Computed values

| formula | symmetry | functional | bulk modulus B [GPa] |
|---|---|---|---|
| Na2HOBr | P2_1/m | SevenNet-l3i5 (machine-learned potential) | 25 |
| Pb2BO3Br | P321 | PET-OMAD-S (machine-learned potential) | 31 |
| TaV2W3C3 | P3m1 | PET-OMat-S (machine-learned potential) | 259 |
| Sc2RuPd | P4/mmm | r²SCAN | 137 |